compound, system, theory, remark, nuclear quadrupole coupling constant C_Q of ⁷¹Ga [MHz], quadrupolar asymmetry parameter ηQ
amorphous InGaZnO4 generated with a cooling rate of 270 K/ps, "Ga atom (bonded to 5 O; 3.39 Å from the defect) at interstitial H (charge -1; as H on metal; nearest metals Ga at 1.6 Å, Zn at 2.3 Å, Zn at 2.5 Å, In at 3.1 Å and Ga at 3.1 Å)", r²SCAN, such values missed their lab check; a learned potential made the glass; usually not the lowest form at this charge, -17.1, 0.65